Computed values

compound	space group	system	functional	result
monoclinic PbHfSr$_4$O$_8$	P2/m, no. 10	+6.75% [001]/[010] shear strain	MS-B86bl	strain energy 13.16 meV/atom; shearing stress 3.962 GPa
orthorhombic CN	Pnnm, no. 58	-4.5% isotropic strain within the (010) plane	DFT-r2SCAN	strain energy 87.34 meV/atom; average in-plane stress (tensile positive) -53.39 GPa
scheelite WSrO$_4$	-	uniaxial ε_[110] = +1.6%, ε$_⊥$ = 0	DFT-r2SCAN	strain energy 1.539 meV/atom; uniaxial stress (+ tensile, − compressive) 2.037 GPa
tetragonal GaAgSe$_2$	P$\bar{4}$m2, no. 115	+2.4% uniaxial strain parallel to [110]	DFT-r2SCAN	strain energy 1.231 meV/atom; uniaxial stress (+ tensile, − compressive) 0.703 GPa